First-principles data

When LiCuAl2SeTe3 in P1 is calculated with PET-MAD-S 1.6 (machine-learned potential), the volume is 27 Å³/atom. When Rb3ClBr2 in P-3m1 is calculated with r²SCAN, the volume is 40 Å³/atom. We ran SevenNet-0 (machine-learned potential) on yttrium palladium antimonide (YPd5Sb) in No. 123 and found that its volume is 19 Å³/atom. We ran r²SCAN on ordered Sn0.5Ge0.5P0.5As0.5 in No. 160 and found that its volume is 25 Å³/atom. When ZrSe5 in Cmcm (-2.4% uniaxial strain along [001]) is calculated with optPBE-vdW, the volume is 27 Å³/atom. When BeCdGeO2S2 in No. 5 is calculated with r²SCAN, the volume is 16 Å³/atom. When lutetium tantalum sulfide (LuTaS4) in No. 15 (uniaxial strain ε = +0.5% along [001]) is calculated with HSE12+SOC, the volume is 21 Å³/atom. When lead zinc tin selenide (Pb2ZnSnSe4) in No. 10 is calculated with PET-OMAD-S (machine-learned potential), the volume is 25 Å³/atom. We ran rVV10 on niobium zirconium tin selenide (NbZrSnSe6) in No. 146 and found that its volume is 26 Å³/atom. When N2TeZr2 in No. 194 (at 5 GPa) is calculated with r²SCAN, the volume is 16 Å³/atom. When CHf3N3Nb in No. 25 is calculated with GGA-PBEsol, the volume is 11 Å³/atom. We ran PBEsol+U on magnesium zinc oxide (MgZn2O3) in No. 119 (-2% equibiaxial strain in (001)) and found that its volume is 11 Å³/atom.